Within r²SCAN+rVV10, tricarbonyl(trimethylenemethane)ruthenium adsorbed on a full inhibitor layer of phenylphosphonic acid (bound by PhPO3H2 → PC6H6O3* + ½ H2; 4.5 per nm²), less one molecule per cell, on bare TiN(100) (1.78 nm² cell) is found to have a shortest C–H distance between the molecule and an inhibitor (C in the molecule, H in the inhibitor) of 2.61 Å, a Δz of the precursor's Ru from the undisturbed layer's top heavy atom, positive above it of 1.8 Å and a net Bader charge of the adsorbed molecule of -0.02 e.
The reaction Ru(EtCp)2 → Ru(EtCp)* + EtCp* (Ru(EtCp)2 = bis(ethylcyclopentadienyl)ruthenium) at a full inhibitor layer of 1,2-ethanedithiol (bound by ethanedithiol → C2H5S2* + ½ H2; 6.1 per nm²) on Cu(111) (clean surface) (1.48 nm² cell, gas at 10 Pa) was studied in transition-state theory on optB88-vdW//r²SCAN+rVV10 (remark: not checked against measurements; a surface atom is drawn up, over an unknown barrier; from a constrained structure, not a true saddle; the final products' energy is unknown; with estimated vibrations), where its log₁₀ of the net reaction rate per surface site (s⁻¹) at 150 °C, side reactions ignored equals -21.3, its log₁₀ of the net reaction rate per surface site (s⁻¹) at 250 °C, side reactions ignored equals -17.4 and its log₁₀ of the net reaction rate per surface site (s⁻¹) at 350 °C, side reactions ignored equals -14.6.
Within optB88-vdW//r²SCAN+rVV10, bis(ethylcyclopentadienyl)ruthenium adsorbed on Ir(111) (clean surface) (1.02 nm² cell) (remark: not checked against measurements; crowded by its periodic images; the adsorbed molecule has a nearly broken bond) is found to have a non-dissociative adsorption energy (negative if bound) of -2.47 eV.
Within transition-state theory on optB88-vdW//r²SCAN+rVV10, the reaction N-H* + Hf(NEtMe)4 → N-Hf(NEtMe)3* + HNEtMe (Hf(NEtMe)4 = tetrakis(ethylmethylamido)hafnium) on α-cristobalite SiO2(101) with 4.9 NH2 per nm² (1.63 nm² cell, gas at 10 Pa) (remark: r2SCAN+rVV10 missed its lab check on sticking probabilities; the slab has a lower form; the surface is metastable, as it has a lower form) is found to have an activation energy of the reaction from the adsorbed state, from the local Arrhenius slope at 250 °C of 0.35 eV, a log10 k_fwd (k_fwd in s⁻¹, adsorbed reactant) at 250 °C of 8.8, a common logarithm of the rate coefficient for the reverse process (per second) at 250 °C of 7.4 and a log10 of the reactive uptake coefficient at 250 °C of -2.8.
Dimethylbis(methylcyclopentadienyl)hafnium adsorbed on Co(0001) (clean surface) (1.47 nm² cell) was studied in r²SCAN+rVV10, where its change in the cell's dipole moment on adsorption (positive if its positive end points outward) equals 1.43 e Å, its Δφ on adsorption equals -1.75 eV, its ZPE correction to the adsorption energy equals -0.07 eV and its entropy of adsorption in the harmonic approximation at 250 °C and 1 bar equals -230 J/(mol K).
Within r²SCAN+rVV10, MoCl5 adsorbed on a full inhibitor layer of phenol (bound by phenol → C6H5O* + ½ H2; 2.7 per nm²) on bare W(110) (1.48 nm² cell) is found to have a nearest-neighbor distance from the molecule's Cl to surface W of 2.66 Å, a Δz of the precursor's Mo from the undisturbed layer's top heavy atom, positive above it of 0.2 Å and a net Bader charge of the adsorbed molecule of -1.08 e.
MoCl5 adsorbed on hydroxylated monoclinic HfO2(-111), with 2.3 terminal OH and 2.3 bridging OH per nm² (1.31 nm² cell, gas at 10 Pa) was studied in transition-state theory on HSE06-D3(BJ)//r²SCAN+rVV10 (remark: not checked against measurements; includes a rearrangement of the surface), where its log10 of the equilibrium fractional coverage by the intact molecule at 250 °C, ignoring reactions equals 0.0.
Tricarbonyl(trimethylenemethane)ruthenium adsorbed on a full inhibitor layer of imidazole (bound by imidazole → C3H3N2* + ½ H2; 4.4 per nm²) on Ru(0001) (clean surface) (1.57 nm² cell) was studied in rev-vdW-DF2//r²SCAN+rVV10 (remark: not checked against measurements), where its non-dissociative adsorption energy (negative if bound) equals -0.58 eV.
Within r²SCAN+rVV10, the reaction N-H* + Hf(NMe2)4 → N-Hf(NMe2)3* + HNMe2 (Hf(NMe2)4 = tetrakis(dimethylamido)hafnium) at a full inhibitor layer of phenol (bound by phenol → C6H5O* + H*; 1.7 per nm²) on amorphous Si3N4 with surface densities of 4.3 NH2 and 4.3 NH per nm² (1.16 nm² cell) (remark: one patch of a glass that a learned potential made; the slab has a lower form) is found to have a shorter reacting H-N distance at the transition state of 1.26 Å, a TS H···N distance, longer reacting contact of 1.36 Å, a shorter reacting Hf-N distance at the transition state of 2.23 Å and a TS Hf···N distance, longer reacting contact of 2.37 Å.
Within transition-state theory on HSE06-D3(BJ)//r²SCAN+rVV10, WCl5 adsorbed on a full inhibitor layer of acetylacetone (enol) (bound by Hacac + OH* → C5H7O2* + H2O; 3.6 per nm²), less one molecule per cell, on amorphous Al2O3 with 7.2 OH/nm² (1.11 nm² cell, gas at 10 Pa) (remark: not checked against measurements; one patch of a glass that a learned potential made; the slab has a lower form; with estimated vibrations) is found to have a log10 of the equilibrium fractional coverage by the intact molecule at 400 °C, ignoring reactions of -4.0.
Within transition-state theory on ωB97M-V//r²SCAN+rVV10, HfCl4 adsorbed on Si(110) covered by a monolayer of hydrogen (one atom bound to each uppermost Si) (1.25 nm² cell) (remark: not checked against measurements) is found to have a log10 of the rate coefficient for molecular desorption in s⁻¹ at 150 °C of 12.0 and a log10 of the rate coefficient for molecular desorption in s⁻¹ at 250 °C of 12.8.
The reaction C6H11O* + H2 → C6H12O + H* at a full inhibitor layer of 3-hexyne (bound by hexyne + H* → C6H11*; 2.8 per nm²) on (0001) surface of wurtzite CoO bearing 5.7 bridging OH groups per square nanometre, representing cobalt native oxide (1.40 nm² cell, gas at 10 Pa) was studied in transition-state theory on optB88-vdW//r²SCAN+rVV10 (remark: r2SCAN+rVV10 missed its lab check on layers' densities and losses; this method nearly closes the oxide's gap), where its log₁₀ of the net reaction rate per surface site (s⁻¹) at 150 °C, side reactions ignored equals -13.4, its log₁₀ of the net reaction rate per surface site (s⁻¹) at 250 °C, side reactions ignored equals -9.1, its log₁₀ of the net reaction rate per surface site (s⁻¹) at 350 °C, side reactions ignored equals -6.3 and its log₁₀ of the net reaction rate per surface site (s⁻¹) at 450 °C, side reactions ignored equals -4.7.
The reaction Si3H8 → SiH(SiH3)2* + H* on (2×1)-reconstructed Si0.5Ge0.5(100) with each dimer atom capped by one Cl (1.22 nm² cell, gas at 10 Pa) was studied in transition-state theory on rev-vdW-DF2//r²SCAN+rVV10 (remark: this method missed its lab check on sticking probabilities; one random arrangement of the alloy; with estimated vibrations), where its log10 k_fwd (k_fwd in s⁻¹, adsorbed reactant) at 250 °C equals -3.7.
The initial uptake of (cyclopentadienyl)tris(dimethylamido)hafnium with no inhibitor on bare NiSi(010), in the setting Pnma, whose b is the shortest axis versus amorphous SiO2 with 4.1 OH per nm² (precursor at 10 Pa) was studied in transition-state theory on optB88-vdW//r²SCAN+rVV10 (no better than guessing on published processes) (remark: r2SCAN+rVV10 missed its lab check on sticking probabilities; first steps on ideal surfaces, not a film's selectivity; one patch of a glass that a learned potential made; the limits are for a further step that takes 1 s or no time; the slab has a lower form; this approach missed its lab check on selectivity; uptake on NiSi(010) may be too high), where its lower bound on log₁₀(r_NiSi(010)/r_SiO2) at 150 °C equals -3.7, its lower bound on log₁₀(r_NiSi(010)/r_SiO2) at 250 °C equals -6.3, its lower bound on log₁₀(r_NiSi(010)/r_SiO2) at 350 °C equals -7.1, its upper limit of the common logarithm of the ratio of the uptake rate on the (010) surface of NiSi to that on SiO2 at 150 °C equals 0.0, its upper limit of the common logarithm of the ratio of the uptake rate on the (010) surface of NiSi to that on SiO2 at 250 °C equals 0.0 and its upper limit of the common logarithm of the ratio of the uptake rate on the (010) surface of NiSi to that on SiO2 at 350 °C equals 0.0.